Formula & Space group & Case & Method & Remark & Top optical phonon [cm-1] \\
\hline
Pb4SnSe2Te3 & Imm2 & - & PET-OMat-S (machine-learned potential) & without LO-TO splitting & 127 \\
Ni$_5$AgCu$_4$Al$_2$ & Cm & - & MACE-MPA-0 (machine-learned potential) & without LO-TO splitting & 294 \\
SiHBr$_3$ & P6$_3$ & P = 8 GPa & r²SCAN+D3(BJ) & without LO-TO splitting & 2407 \\
Y$_3$Co$_3$Sn & Cmcm & - & MACE-MPA-0 (machine-learned potential) & without LO-TO splitting & 231 \\